Calculated properties

HfNbSnS6 (space group P-31c, No. 163) by HSE06+D3(BJ) (remark: doubtful: it includes the strain energy of another functional's geometry) => formation energy -1.12 eV atom⁻¹
OsBi6O12 (space group R-3, No. 148) by DFT (LDA) (remark: doubtful: it includes the strain energy of another functional's geometry) => formation energy -1.46 eV atom⁻¹
MnN2Se2 (space group P-3m1, No. 164) by DFT-HSE06 (remark: doubtful: it includes the strain energy of another functional's geometry) => formation energy -0.27 eV atom⁻¹
Au3CuIn2 (space group P3m1, No. 156) by DFT-r2SCAN (remark: doubtful: it includes the strain energy of another functional's geometry) => formation energy -0.01 eV atom⁻¹
YPd2In3 (space group P6/mmm, No. 191) by DFT-HSE06 => formation energy -0.70 eV atom⁻¹
CoPd7 (space group Fm-3m) by PET-OMat-S (machine-learned potential) => formation energy 0.02 eV atom⁻¹
Hf4NbC4 (space group I4/m, No. 87) by DFT-PBEsol => formation energy -0.88 eV atom⁻¹
Au3Ag4Cu2Bi3 (space group P3m1, No. 156) by DFT-HSE06 => formation energy 0.17 eV atom⁻¹
ordered Hg0.2Mg0.8O (space group I4/mmm, No. 139) by DFT-HSE06 (remark: doubtful: it includes the strain energy of another functional's geometry) => formation energy -2.16 eV atom⁻¹
Ga4NP2As (space group Pmm2, No. 25) by DFT-PBEsol => formation energy -0.26 eV atom⁻¹
Y5ScAl2O2 (space group Amm2, No. 38) by DFT (LDA) (remark: doubtful: it includes the strain energy of another functional's geometry) => formation energy -1.53 eV atom⁻¹
YScTl2Se4 (space group P2/m, No. 10) by DFT-PBEsol => formation energy -1.30 eV atom⁻¹
BaCaMg4Bi4 (space group Cmmm, No. 65) by DFT-PBEsol => formation energy -0.54 eV atom⁻¹
FeVO4 (space group C2/m) by DFT-HSE06 (remark: not the ground state; doubtful: it includes the strain energy of another functional's geometry) => formation energy -2.07 eV atom⁻¹; vs measured: FeVO4 (P-1): formation enthalpy = -2.0072 eV/atom (298 K)
BaZnO2 (space group P4/nmm, No. 129) by BEEF-vdW => formation energy -2.09 eV atom⁻¹
Ni2AgRu4 (space group Imm2, No. 44) by PET-OMat-S (machine-learned potential) => formation energy 0.20 eV atom⁻¹
Sn2Zn2TeSSe2 (space group P3m1, No. 156) by DFT-HSE06 (remark: doubtful: it includes the strain energy of another functional's geometry) => formation energy -0.41 eV atom⁻¹
Ga4PBi3 (space group P-43m, No. 215) by DFT-PBEsol => formation energy 0.01 eV atom⁻¹
Li2AgIn (space group F-43m, No. 216) by MACE-MPA-0 (machine-learned potential) => formation energy -0.30 eV atom⁻¹
Cs2CrClBr5 (space group I4mm, No. 107) by DFT-r2SCAN => formation energy -1.55 eV atom⁻¹
Rh4CuAl5 (space group P4/mmm, No. 123) by DFT-r2SCAN => formation energy -0.99 eV atom⁻¹
MgCd5S5Se (space group P3m1, No. 156) by SevenNet-l3i5 (machine-learned potential) => formation energy -0.76 eV atom⁻¹
In4GaP3As2 (space group Imm2) by DFT-PBEsol => formation energy -0.22 eV atom⁻¹
Sr8AgN4 (space group R-3m) by DFT (LDA) (remark: doubtful: it includes the strain energy of another functional's geometry) => formation energy -0.86 eV atom⁻¹